Simulation summary

Formula; Symmetry; Case; Method; Remark; Result; experimental value
PtPdPb; C2/m; -; PBEsol; without LO-TO splitting; highest-frequency Γ mode without LO–TO splitting 153 cm-1; -
InGa3PSb2As; Pmm2; -2% [001] uniaxial strain; r2SCAN; -; calculated VBM–CBM gap 0.24 eV; -
cubic CdS; F-43m; -; PBEsol+D4; doubtful; static dielectric constant κ 9.6; CdS (P63mc): static permittivity = 9.02 (300 K, for shear acoustic mode)
VRu2Zn; P4/mmm; -; HSE06; -; "electronic DOS in a window of about ±0.2 eV centered on the Fermi energy 0.470 states/eV per atom; mean Fermi speed 4.702 10⁵ m/s"; -
AsF3; Pna21; 3 GPa; r²SCAN+D3(BJ); without LO-TO splitting; highest-frequency Γ mode without LO–TO splitting 706 cm-1; -
NbNiCuAl; P-6m2; -; PBEsol; -; electron-phonon resistivity at 300 K 55.1 μΩ-cm; -
VGeSi; I4mm; -; PBEsol; -; "density 6.270 g/cm3; mean NN distance 2.578 Å; unit cell dimension a 3.176 Å; length of lattice vector c 7.962 Å; average distance from the V site to its 10 nearest neighbors 2.611 Å"; -
ZrTiSi2; Pmc21; -; LDA; doubtful: it includes the strain energy of another functional's geometry; formation energy -0.89 eV per atom; -
Mg2SeBr2; P-3m1; -; r²SCAN+D4; -; hole eff. mass (directional harmonic avg.) 0.564 m₀; -
InAsO4; Cmcm; -; WC; -; θ_D^el 358.9 K; -
Ti6In2N; P4/mmm; -; HSE06; -; electronic DOS in a window of about ±0.2 eV centered on the Fermi energy 0.786 states/eV per atom; -
Sc3PdGa5; P-62m; -; r²SCAN+D3(BJ); -; electronic DOS in a window of about ±0.2 eV centered on the Fermi energy 0.243 states/eV per atom; -
InGa3PAs3; R3m; +1% uniaxial strain along [1-100]; HSE06; -; calculated VBM–CBM gap 0.82 eV; -
YGaAl2N4; Pmm2; +2.4% [010] uniaxial strain; MACE-MPA-0+D3(BJ) (machine-learned potential); -; "strain energy 2.586 meV per atom; uniaxial tensile stress (negative in compression) 2.591 GPa"; -
Sr2Y2LiAgSe6; Amm2; -; PBEsol; -; hole eff. mass (directional harmonic avg.) 0.486 m₀; -
In3Ga2As4Bi; R3m; -; PBEsol; without LO-TO splitting; highest-frequency Γ mode without LO–TO splitting 239 cm-1; -
GaBNP; P3m1; -; BLYP; -; V/N 12.5 Å³ per atom; -
Ga2Al2PSb3; Fmm2; -; revPBE0+SOC; -; "Hill shear modulus 37.64 GPa; isotropic Young's modulus in the Voigt–Reuss–Hill (VRH) scheme 93.49 GPa; largest normal-mode wavenumber at the simulation cell's Brillouin-zone center 395.9 cm-1; ν_VRH 0.242; Vickers hardness H_V from an empirical formula 5.684 GPa; polycrystalline longitudinal sound velocity 4.937 km/s"; -
α-Ge3N4; -; -2.4% [11-20] uniaxial strain; HSE06; -; calculated VBM–CBM gap 3.96 eV; -
In5GaP4As2; P1; -; r²SCAN+D3(BJ)-ATM; doubtful: it includes the strain energy of another functional's geometry; Ga3P2As–In3P2As mixing energy (C222 endmembers as reference) 10.31 meV per atom; -
WO3; P-421m; +0.75% biaxial strain in the (001) plane; B3LYP; -; lowest optical phonon frequency at Γ (imaginary shown as negative) 60.88 cm-1; -
GeSi11; P-4m2; -; PBEsol; -; "v_t (polycrystal) 4.836 km/s; θ_D^el 584.9 K"; -
Y3Ag2Al; P4/mmm; -; rev-vdW-DF2; -; calculated VBM–CBM gap 0.00 eV; -
HfWC; P31m; -; PBEsol; without LO-TO splitting; highest-frequency Γ mode without LO–TO splitting 685 cm-1; -